- Cu₂InBTe₂Se₂ [P1, no. 1]: PET-MAD-S 1.6 (machine-learned potential) mean atomic volume 23 A^3/atom
- AgNi2Co3 [P4/mmm]: OFR2 (remark: doubtful: it includes the strain energy of another functional's geometry) E_form 0.2 eV per atom
- Ba₃Se₂Te [P3̄m1, no. 164]: PBEsol on HSE06 bands+SOC direction-averaged μe at 300 K 42.23 cm²/Vs, electron mobility in the ab plane at 300 K 42.40 cm²/Vs, c-axis electron mobility at 300 K 41.89 cm²/Vs
- ordered Cd₀.₅Zn₀.₅O [P4̄m2, no. 115]: r²SCAN-L E_form -1.3 eV per atom
- Sc₂SbBi [P6₃/mmc, no. 194], at 1 GPa: PET-OMat-S (machine-learned potential) (remark: without LO-TO splitting) maximum zone-center phonon frequency (no LO-TO splitting) 239 cm^-1
- Al2B2AsP3 [Pm]: AM05 theoretical band gap 0.6 eV
- Al₃GaSnAs₂Se [Cm, no. 8]: optB86b-vdW (remark: doubtful: it includes the strain energy of another functional's geometry) mixing enthalpy with respect to I4̄2m Ga₄SnAs₂Se and I4̄2m Al₄SnAs₂Se -0.888 meV atom⁻¹
- MgNi2Ga [P4/mmm]: HISS (remark: doubtful: it relaxed to a cell whose proportions differ from the given one's by over 8%) compression modulus 138 GPa
- V₂Fe [P3̄m1, no. 164], at 2.5 GPa: DFT (PBEsol) lowest ω_opt(Γ) (< 0 if imaginary) 244.3 cm^-1
- Ta3In [P4/mmm], -2.4% biaxial strain in the (100) plane: mBEEF mean density of states in a window of roughly ±0.2 eV centred on EF 0.560 states/eV per atom, average electron speed at the Fermi level 3.556 10⁵ m/s, strain energy 15.40 meV atom⁻¹, mean in-plane normal stress in the tension-positive convention -5.310 GPa
- Y2PtAu [Amm2]: DFT-LDA mean density of states in a window of roughly ±0.2 eV centred on EF 0.638 states/eV per atom, average electron speed at the Fermi level 4.387 10⁵ m/s
- C15 YNi₂: HSEsol theoretical band gap 0.0 eV